Computed values

monoclinic Li2Cd2TeO6 (space group C2/m) / r²SCAN / calculated band gap: 2.34 eV
tetragonal LiCuGa2Te4 (space group I-4) / r2SCAN+rVV10 / calculated band gap: 1.24 eV
hexagonal UHCl2 (space group P63/mmc) / HSE / calculated band gap: 2.56 eV
cubic Rb6O(PO4)Cl (space group F-43m) / HSE / calculated band gap: 3.00 eV
triclinic CrW2TeO12 (space group P1) / HSE / calculated band gap: 3.09 eV
monoclinic La2Br5 (space group P21/m) / r2SCAN+rVV10 / calculated band gap: 0.71 eV
monoclinic C2H3ON5 (space group P21/m) / HSE / calculated band gap: 5.22 eV
orthorhombic Zr3Zn3Al (space group Imm2) / r²SCAN / calculated band gap: 0.00 eV
tetrarooseveltite (BiAsO4) / HSE / calculated band gap: 4.38 eV
orthorhombic Cs2InTiCl6 (space group Immm) / HSE / calculated band gap: 2.49 eV
orthorhombic RuSbAs (space group Pmn21) / HSE / calculated band gap: 0.64 eV
Cs3Cd2PuBr9 (space group P-3m1) / HSE / calculated band gap: 0.00 eV
HgZrI2 (space group R3m) / HSE / calculated band gap: 0.87 eV
trigonal AgMgBr3 (space group P-31m) / HSE / calculated band gap: 4.00 eV
tetragonal SrGeP (space group P4/nmm) / r2SCAN+rVV10 / calculated band gap: 0.00 eV
tetragonal Y7Co6Al7 (space group P4/mbm) / r²SCAN / calculated band gap: 0.00 eV